Simulation summary

Within r2SCAN+rVV10, a surface Cu atom (bonded to 9 Cu, and to O of the adsorbate; 0.1 Å above the adsorbate-free surface's top heavy atom) beside intact adsorbed SiPh(OMe)3 on bare Cu(111) (coverage 0.67 per nm²) is found to have a Cu-Cu bond length (min) of 2.52 angstrom, a longest Cu-Cu bond distance of 2.57 angstrom and a surface–adsorbate Cu–O bond length of 2.33 angstrom.